Computed values

## B-Ta2O5 (C2/c)
DFT (r2SCAN) results
shortest O–neighbor distance in the first coordination shell: 1.843 angstrom
distance from oxygen to the furthest atom in its first coordination sphere: 2.154 angstrom

## ordered W0.5Mo0.5O3 (#99), external pressure of 6 GPa
DFT-PBEsol results
remark: doubtful
shortest O–neighbor distance in the first coordination shell: 1.718 angstrom